First-principles data

formula & space group & method & result \\
\hline
La$_2$ScTl$_9$ & P-3m1 & GGA-PBEsol & volume 26.5 Å³/atom \\
half-Heusler LuPtBi & F-43m & GGA-PBE & lowest optical phonon at the zone centre (negative if imaginary) 114.8 cm⁻¹ \\